r2SCAN run on niobium tungsten nickel germanide (NbW3Ni4Ge4) in Pm, #6 finished: shortest Ni–X distance (X in the first shell) = 2.303 angstrom, distance from nickel to the furthest atom in its first coordination sphere = 2.369 angstrom
PET-OMat-S (machine-learned potential) run on chromium cobalt boride (CrCo2B4) in Immm, #71 finished: heat of formation = -0.39 eV per atom